Sn2TaSe4Te2 in C2/m | LDA | volume: 25.5 Å^3/atom
BiAgLiNa in No. 216 | PBEsol | volume: 20.9 Å^3/atom
H6S2IBr in No. 160 | HSE06+D3 | volume: 17.5 Å^3/atom
InAl3P4 in Pmm2 | GFN1-xTB (tight binding) | volume: 22.7 Å^3/atom
Sr2AsCl in R-3m | r2SCAN | volume: 31.3 Å^3/atom
Lu2Se3 in P21/m | SevenNet-l3i5+D3(BJ) (machine-learned potential) | volume: 24.3 Å^3/atom
Ca3SrSiGeO8 in No. 5 | r2SCAN+D3(BJ) | volume: 13.8 Å^3/atom
WSSe in No. 160, (0001)-plane biaxial strain: +1.5% | LDA | volume: 18.5 Å^3/atom
Fr2Se3 in No. 36 | r2SCAN | volume: 41.2 Å^3/atom
V3S5Se in P3m1 | HSE06+D3(BJ) | volume: 16.6 Å^3/atom
AuRaSeF in No. 129, (110)-plane biaxial strain: -0.5% | HSE06 | volume: 23.5 Å^3/atom
NiScLiSi in No. 216 | r2SCAN | volume: 13.1 Å^3/atom
Zn2Be2TeSe3 in No. 6 | r2SCAN | volume: 21.2 Å^3/atom
Ti3MoCo2 in P4/mmm | r2SCAN | volume: 13.8 Å^3/atom
Sn7Ge3PbSi in No. 156 | PBEsol+D3 | volume: 30.3 Å^3/atom
SnMn2CdO6 in No. 146 | HSE06 | volume: 11.5 Å^3/atom
Pb4GeTe5 in No. 71 | PET-OMat-S (machine-learned potential) | volume: 33.8 Å^3/atom
Ga3AlPSb3 in Cm, -2% biaxial strain in the (010) plane | PET-OMat-S (machine-learned potential) | volume: 26.8 Å^3/atom
Ir2SrGe2 in No. 69 | HSE06 | volume: 18.9 Å^3/atom
AuTa4 in No. 87, (110)-plane biaxial strain: +2% | vdW-DF2 | volume: 19.6 Å^3/atom
AlHf2N in No. 166 | PBEsol | volume: 15.5 Å^3/atom
In3Ga2P2Bi3 in C2 | r2SCAN+D3(BJ)+SOC | volume: 29.9 Å^3/atom
RuNb2 in No. 69 | HSE06 | volume: 16.3 Å^3/atom
LiCuGa2Se4 in I-4, -0.75% uniaxial strain along [110] | PET-MAD-S 1.6 (machine-learned potential) | volume: 22.4 Å^3/atom